Computed values

* chalcopyrite BeSnP$_{2}$: DFT (r2SCAN) C$_{11}$ 133 GPa, C$_{12}$ 53.4 GPa, C$_{13}$ 51.4 GPa, C$_{33}$ 133 GPa, C$_{44}$ 67.3 GPa, C$_{66}$ 69.4 GPa
* C14 Laves phase KNa$_{2}$: DFT (r2SCAN) C$_{11}$ 8.8 GPa, C$_{12}$ 4.3 GPa, C$_{13}$ 3.9 GPa, C$_{33}$ 9.3 GPa, C$_{44}$ 1.9 GPa
* K$_{2}$HgGeSe$_{4}$ in I$\bar{4}$2m: r2SCAN+rVV10 C$_{11}$ 44.9 GPa, C$_{12}$ 15.6 GPa, C$_{13}$ 12.3 GPa, C$_{33}$ 76.9 GPa, C$_{44}$ 10.8 GPa, C$_{66}$ 12.7 GPa
* Hf$_{3}$ZrFe$_{4}$ in P4/mmm: DFT (r2SCAN) C$_{11}$ 276 GPa, C$_{12}$ 81.1 GPa, C$_{13}$ 72.9 GPa, C$_{33}$ 311 GPa, C$_{44}$ 60.4 GPa, C$_{66}$ 66.3 GPa
* NbSe$_{2}$Br$_{2}$ in C2/m: r2SCAN+rVV10 C$_{44}$ 6.8 GPa, C$_{55}$ 6.4 GPa, C$_{66}$ 40.4 GPa, C$_{15}$ 0.2 GPa, C$_{25}$ -1.2 GPa, C$_{35}$ 1.5 GPa
* CsPdF$_{6}$ in R$\bar{3}$m: DFT (r2SCAN) C$_{11}$ 32.3 GPa, C$_{12}$ 16.5 GPa, C$_{13}$ 5.9 GPa, C$_{33}$ 34.8 GPa, C$_{44}$ 0.4 GPa, C$_{14}$ -0.6 GPa
* Pt$_{3}$Ag$_{5}$ in R$\bar{3}$m: DFT (r2SCAN) C$_{11}$ 249 GPa, C$_{12}$ 128 GPa, C$_{13}$ 110 GPa, C$_{33}$ 241 GPa, C$_{44}$ 34.9 GPa, C$_{14}$ 17.3 GPa
* Ta$_{6}$NbW$_{2}$ in C2/m: DFT (r2SCAN) C$_{46}$ -3.2 GPa
* Ti$_{6}$Ru$_{5}$Rh in Immm: DFT (r2SCAN) C$_{44}$ 91.4 GPa, C$_{55}$ 154 GPa, C$_{66}$ 91.5 GPa
* Ca2Ir2P in C2/c: DFT (r2SCAN) C$_{44}$ 35.3 GPa, C$_{55}$ 55.1 GPa, C$_{66}$ 42.3 GPa, C$_{15}$ -18.7 GPa, C$_{25}$ 1.3 GPa, C$_{35}$ -24.5 GPa
* Ag3Ni(PO4)2 in C2/m: r2SCAN+U (remark: elastically unstable) C$_{46}$ 22.4 GPa
* La$_{4}$Ti$_{5}$Si$_{4}$O$_{22}$ in C2/m: r2SCAN+U C$_{46}$ -3.0 GPa
* MgMnB2O5 in P-1: r2SCAN+U C$_{11}$ 157 GPa, C$_{12}$ 72.7 GPa, C$_{13}$ 85.7 GPa, C$_{22}$ 253 GPa, C$_{23}$ 105 GPa, C$_{33}$ 259 GPa
* Co$_{3}$Al$_{2}$Si$_{3}$O$_{12}$ in Ia$\bar{3}$d: r2SCAN+U C$_{11}$ 318 GPa, C$_{12}$ 122 GPa, C$_{44}$ 92.8 GPa
* PdPt$_{2}$F$_{9}$ in C2: DFT (r2SCAN) C$_{46}$ -8.1 GPa
* TiMoPd$_{6}$ in Pmm2: DFT (r2SCAN) C$_{11}$ 350 GPa, C$_{12}$ 129 GPa, C$_{13}$ 151 GPa, C$_{22}$ 361 GPa, C$_{23}$ 148 GPa, C$_{33}$ 327 GPa